Calculated properties

Q: What does DFT-r2SCAN give for interstitial H near the interface of Si3N4 on Si(111) (0.8 Å into the amorphous Si3N4 from interface 2, bonded to 1 N at charge +1, bonded to 1 Si at charge -1) (remark: one site in one model; shallow levels aren't counted; the H stays a proton, with its electrons on the stack's own atoms)?
A: The stable charge with the Fermi level at the VBM of Si is 1 e and the stable charge with the Fermi level at the CBM of Si is -1 e.

Task: estimate the TASK result for a vacant O site with H introduced at the defect near the boundary between SiO2 and (001)-oriented Si (0.3 Å from interface 1 on the Si side) (remark: one site in one model; shallow levels aren't counted; its depth differs with its charge).
Answer: stable charge with the Fermi level at the VBM of Si 1 e and stable charge with the Fermi level at the CBM of Si -1 e

Task: estimate the TASK result for Au replacing one Si atom near the interface of the Si4O5N2/Si(001) stack after H addition (3.4 Å from interface 1 on the Si side) (remark: one site in one model; shallow levels aren't counted).
Answer: stable charge with the Fermi level at the VBM of Si 0.00 e and stable charge with the Fermi level at the CBM of Si -1 e

Q: What does DFT-HSE06 give for P replacing one Si atom near the interface of the HfO2/Si(001) stack after H addition (0.4 Å beneath the top (001) surface of Si in contact with HfO2, interface 1) (remark: one site in one model; shallow levels aren't counted; the passivant doesn't stay bonded at the defect; includes a wider rearrangement of the stack)?
A: The stable charge with the Fermi level at the VBM of Si is 2 e and the stable charge with the Fermi level at the CBM of Si is -2 e.

Task: estimate the TASK result for a silicon vacancy close to the Si(001)/Si2N2O interface (5.2 Å into the Si from interface 1, Si coordination 4) (remark: one site in one model; shallow levels aren't counted; a nearby site is lower; a lower state of another sort isn't counted).
Answer: stable charge with the Fermi level at the VBM of Si 0.00 e and stable charge with the Fermi level at the CBM of Si -2 e

Task: estimate the DFT-HSE06 result for a silicon vacancy close to the Si(001)/HfSiO4 interface (on the Si side, 4.6 Å from interface 1 (HfSiO4 on the top (001) face of Si), site with 4 Si nearest neighbors) (remark: one site in one model; shallow levels aren't counted; a nearby site is lower; a lower state of another sort isn't counted).
Answer: stable charge with the Fermi level at the VBM of Si 1 e and stable charge with the Fermi level at the CBM of Si -2 e

Task: estimate the TASK result for interstitial H near the interfaces of ZrO2 over SiO2 on Si(001) (1.4 Å into amorphous ZrO2 from interface 3 (the second SiO2/ZrO2 interface), bonded to 1 O at charge +1 and to 2 Zr at charge -1) (remark: one site in one model; shallow levels aren't counted).
Answer: stable charge with the Fermi level at the VBM of Si 1 e and stable charge with the Fermi level at the CBM of Si -1 e